Q: What does r²SCANh give for CuPSe (Pnma, no. 62)?
A: The theoretical electronic band gap is 0.00 eV.